DFT results

## Si0.5Ge0.5/amorphous Ti0.50(Si,Ge)0.50 interface (sample 13) with B in place of Si at site 1 of layer 3 (neighboring atoms: 1 Ge and 3 Si)
r²SCAN results
ΔV on dopant incorporation: -14.7 Å³
energy left over after taking out the dopant atom: 0.00040 eV
abs(ΔV) remaining after removal of the dopant: 0.080 Å³